First-principles data

At the DFT-LDA level, an α-In2Se3-type monolayer of Ga2S3 (at +4% biaxial strain, in a form with both metals fourfold, on the polar form's lattice) (remark: not checked against measurements) shows an energy difference ΔE with respect to the polar phase of 76.74 meV per 5-atom cell. At the optB88-vdW//rev-vdW-DF2 level, the dissociation of adsorbed SiH2Cl2 into adsorbed SiHCl2 and H on CO-precovered Co/Si-terminated CoSi(100) (3.4 CO/nm²) (1.17 nm² cell) (remark: the same calculation in rev-vdW-DF2 missed its lab check on clean surfaces' barriers; the clean surface's value is doubtful) shows a transition-state destabilization relative to the clean surface, both energies referenced to the gas (positive = less stable) of -0.11 eV. At the HSE06 on r²SCAN geometries level, an O atom (bonded to 1 In, 1 Ga and 1 Zn; to 1 In and 2 Ga without the defect; 3.16 Å from the defect) at interstitial H (charge -1; as a hydroxyl; nearest metals In at 2.4 Å, Ga at 2.5 Å, Ga at 2.7 Å, In at 2.8 Å and In at 2.8 Å) in amorphous InGaZnO_x (In/Ga/Zn molar ratio 1/4/1) (remark: such values missed their lab check; a learned potential made the glass; metals trap two of the electrons, and in HSE06 such forms are almost never as stable as charge +1; includes a lasting rearrangement of the glass) shows an electric quadrupole coupling constant C_Q of the O-17 nucleus of 5.84 MHz. At the ωB97X-D3(BJ) level, gaseous Co(acac)(CO)⁺ (quartet, cation of: (acetylacetonato)(carbonyl)cobalt) shows a Hirshfeld charge q(Co) of 0.60 e, a total Hirshfeld charge of the acac fragment of 0.11 e, a Hirshfeld (stockholder) charge of bound CO of 0.29 e, a Hirshfeld atomic spin population of cobalt of 2.65, an acetylacetonato ligand Hirshfeld spin population of 0.30 and an integrated spin density on the CO ligand (Hirshfeld partitioning) of 0.04. At the LAK on r²SCAN geometries level, a Zn atom (bonded to 4 O; 2.50 Å from the defect) at interstitial H (charge -1; as a hydroxyl; nearest metals Zn at 2.5 Å, Zn at 2.6 Å, Zn at 2.6 Å, Zn at 2.7 Å and In at 2.7 Å) in amorphous oxide of In and Zn in the atomic ratio 1:5 (remark: such values missed their lab check; a learned potential made the glass; it may ionize in a larger cell; metals trap two of the electrons, and in HSE06 such forms are almost never as stable as charge +1; includes a lasting rearrangement of the glass) shows a C_Q(⁶⁷Zn) of -5.8 MHz. At the ωB97M-V//ωB97X-D3(BJ) level, the reaction of SnCl4 with Si2Cl6 to form Sn(SiCl3)Cl3 and SiCl4 in the gas phase shows a quantum tunnelling correction factor at 100 °C from the Eckart model for the highest transition state of 1, a quantum tunnelling correction factor at 200 °C from the Eckart model for the highest transition state of 1, a quantum tunnelling correction factor at 300 °C from the Eckart model for the highest transition state of 1 and a quantum tunnelling correction factor at 400 °C from the Eckart model for the highest transition state of 1. At the r²SCAN on PBEsol geometries level, interstitial H at the 1/2⟨110⟩ edge dislocation in Ag (space group Fm-3m) (Burgers vector 1/2⟨110⟩, line along ⟨112⟩, glide plane (111), one defect per 9.9 Å of line) (remark: this method missed its lab check) shows a dislocation binding energy E_b (E_b > 0 means attraction) of 0.10 eV. At the rev-vdW-DF2 level, Rh(hfac)(CO)2 adsorbed on Rh(211) precovered with 5.6 O per nm² (1.78 nm² cell, hfac: hexafluoroacetylacetonate) shows a net atoms-in-molecules (AIM) charge of the adsorbate of -0.52 e, a change in work function due to adsorption of 0.25 eV and a highest harmonic vibrational frequency of the adsorbate of 3162 cm-1. At the optB88-vdW on rev-vdW-DF2 geometries level, an ordered monolayer of the thiol C8H18S (R-SH → RS* + ½ H2, R = octyl) on bare Ru(10-10) (remark: this kind of calculation missed its lab check) shows a packing density with the lower energy per molecule (3.49 vs. 4.36) of 4.36 molecules/nm². At the r²SCAN+rVV10 + transition-state theory with a kT/h prefactor level, a regular Ge-O bond adjacent to the GeO2/Ge(001) interface (1.4 Å into the amorphous GeO2 from interface 1, total charge 0, reaction: Ge-O + H2 → Ge-H + H-O) (remark: one path at one site in one model; may include a change elsewhere in the stack; not checked against measurements) shows a log10(k_forward [s⁻¹]), ZPE included, at 125 °C of -6.5, a log10(k_forward [s⁻¹]), ZPE included, at 400 °C of 1.7, a log10 of the ZPE-corrected reverse rate constant in s⁻¹ at 125 °C of -6.3 and a log10 of the ZPE-corrected reverse rate constant in s⁻¹ at 400 °C of 1.8. According to HSE06 hybrid DFT, C on O's site near the interface of amorphous SiO2 on amorphous InGaZnO4 (2.2 Å into the amorphous InGaZnO4 from interface 2) (remark: one site in one model; a metastable level; includes a wider rearrangement of the stack; an unsure charge correction; this method missed its lab check) has an ε(+3/+2) − E_VBM, a-InGaZnO4 of 1.16 eV. According to r2SCAN meta-GGA, P63mc 4H-SiC with 6.25% Mn occupancy of the C sublattice (3.0×10²¹ cm⁻³) (periodic array of neutral dopants, site beside 4 Si (hexagonal), at the undoped r2SCAN lattice, site symmetry m, no spin-orbit coupling) (remark: not checked against measurements; another form is close in energy, and other methods may prefer it) has a band center of the minority-spin Mn d impurity band in the conduction band relative to E_VBM of 3.89 eV, a bottom of the minority-spin Mn d level in the conduction band above the valence band edge of 2.31 eV, a highest energy of the minority-spin Mn d-like states in the conduction band above the top of the valence band of 5.84 eV, a filling of the minority-spin CB level with Mn d character of 0.0 % and a minority-spin Mn d conduction-band level weight on Mn of 49 %. According to DLPNO-CCSD(T)/CBS//B3LYP-D4 plus ωB97M-V/SMD solvation with no outer waters, the aqueous equilibrium [Co(H2O)6]³⁺ + Br⁻ ⇌ [CoBr(H2O)5]²⁺ + H2O (remark: the same calculation in ωB97M-V/SMD missed its lab check; the method's mean absolute error on like measurements is 9.5 log units; a large T1 diagnostic; a species may have a lower form) has a log10 of the stability constant at 25 °C of 17.1. According to r2SCAN meta-GGA, hydrogen in an interstitial position next to substitutional nitrogen on the oxygen site in cassiterite (SnO2) (charge 0, Cs symmetry, atom: the defect's H, with 1 N as neighbours) has a single-atom spring constant k_max along the stiffest direction with all other atoms clamped of 39.5 eV/Å², an on-site IFC (intermediate axis, other atoms fixed) of 5.35 eV/Å², a minimum principal value of the onsite force-constant tensor Φ_ii (all other atoms clamped) of 3.16 eV/Å² and a decrease in harmonic zero-point energy on replacing hydrogen with deuterium of 95 meV. According to r²SCAN+rVV10, the reaction Ge-Se + H2O → Ge-OH + H-Se of one molecule with one Ge-Se bond in amorphous GeSe2 network (at one 2.41 Å bond picked for a low transition state, with the attacked Ge bonded to 4 Se, and the leaving Se to 2 Ge at an angle of 108° to the bond) (remark: a learned potential made the glass; the highest of 2 saddles) has a computed gamma-point energy gap of the simulation cell at the TS geometry of 1.06 eV. At the r²SCAN+rVV10 level, the band of the rock of NH2 bonded to Si (mixed with the motion of the slab's own bonds; 7 modes per cell) at the reacting site before the step N-H* + MoCl5 → N-MoCl4* + HCl on β-Si3N4(0001) surface terminated with 6.0 NH2 and 6.0 NH per nm² (1.5 nm² cell) (remark: not checked against measurements) shows an IR band intensity per simulation cell (electric field along the surface normal) of 13 km/mol. According to DFT (PBEsol), migration of O interstitials along the (101) twin boundary in TiSi2 with the C54 structure (with a the shortest axis and c the longest) (remark: not checked against measurements) has an E_m along [010] of 0.94 eV, an E_m along [-101] of 0.87 eV, a lowest-direction migration energy relative to bulk of 0.51 eV and a migration barrier in the easiest direction minus the bulk's, plus the segregation energy of 0.13 eV. At the r2SCAN meta-GGA level, an In atom (bonded to 5 O; 2.89 Å from the defect) at an O vacancy holding two H (charge 0; as two H on metals; the missing O was bonded to 3 In; nearest metals In at 2.1 Å, In at 2.2 Å, In at 2.2 Å, In at 3.0 Å and In at 3.4 Å) in amorphous InGaZnO_x (In/Ga/Zn molar ratio 4/1/1) (remark: not checked against measurements; a learned potential made the glass; with the core hole its sign may differ) shows an initial-state indium 1s core-electron binding energy minus its mean value in the film without defects of 0.36 eV and an initial-state chemical shift of the In 1s XPS binding energy from the same atom's defect-free value of -0.09 eV. At the r²SCAN ΔSCF on r²SCAN+rVV10 geometries level, a surface O atom (bonded to 2 H and Zn; donating an H bond to I, donating an H bond to O; 0.6 Å above the adsorbate-free surface's top heavy atom) beside reacted SiH2I2 (split into SiH2 (on O) and 2 × I (on Zn)) on hydroxylated wurtzite ZnO(0001) (5.6 bridging OH/nm²) (coverage 0.92 per nm²) (remark: its lab check passed, but had no case like this; the slab has an unscreened polarization field; other products may be lower) shows a ΔBE_final(O 1s) vs. substrate peak of 1.86 eV. At the r²SCAN+rVV10 level, AlEt3 adsorbed on fluorinated bixbyite Y2O3(111), with 3.1 bridging F per nm² (coverage 0.52 per nm², intact) (remark: not checked against measurements; counts from the monomer, though the vapour can be largely dimers) shows an adsorbate binding energy E_b (more negative = stronger binding) of -2.73 eV. At the HISS level, As on Si's site next to Cl on C's site in 4H-SiC (space group P63mc) (on the hexagonal site of Si and the quasi-cubic site of C, net spin 1 μB at charge +3 and 0 μB at charge +2) (remark: the pair isn't bound at some charges; such values missed their lab check) shows a Franck–Condon relaxation energy in charge state +3 after a vertical transition from charge state +2 of 0.59 eV, a HR factor, q = +3, starting at the q = +2 geometry of 19, an effective vibrational energy ħΩ of the charge +3 state along the +3/+2 configuration coordinate of 28 meV, a Franck–Condon relaxation energy in charge state +2 after a vertical transition from charge state +3 of 0.57 eV, a HR factor, q = +2, starting at the q = +3 geometry of 14 and an effective vibrational energy ħΩ of the charge +2 state along the +3/+2 configuration coordinate of 37 meV. According to r²SCAN ΔSCF on HSE06 geometries, an Al atom (bonded to 4 O at 1.74 to 1.84 Å; 2.8 Å from the defect's centre; 2.8 Å into the amorphous Al2O3 from the interface) at an O vacancy (charge +2; 4.3 Å into the amorphous Al2O3 from the interface) in a stack of Al2O3 on Si(001) (remark: atoms' shifts narrowly missed their lab check; one small model of the interface; includes a wider rearrangement of the stack; an unsure alignment; the frozen core made Al's shifts 12% off in test molecules) has an Al 2p BE shift (reference: mean peak position inside the amorphous Al2O3, defect absent) of 0.36 eV. According to RPBE + defect scattering theory, an added S atom in CoSi2 (space group Fm-3m) (having taken the site of one Co, which it pushed off) (remark: not checked against measurements; less reliable, as a host atom has left its site; probably only metastable against splitting into two defects) has a residual resistivity per atomic percent in the dilute limit of 21.4 μΩ cm per at.%. According to HSE06 ΔSCF, a Hf atom (bonded to 7 O at 1.97 to 2.82 Å and 1 Cl at 3.03 Å; bonded to the added Cl; 2.0 Å into the amorphous HfO2 from the interface) at a Ge dangling bond (backed by three Ge) with added Cl (charge 0; 0.2 Å into the amorphous HfO2 from the interface) in a stack of HfO2-on-germanium system with (001) substrate orientation (remark: atoms' shifts narrowly missed their lab check; one small model of the interface; includes a wider rearrangement of the stack; the frozen core made Hf's shifts 21% too large in test molecules) has a ΔBE (Hf 4f, same atom, with defect minus without) of 0.13 eV.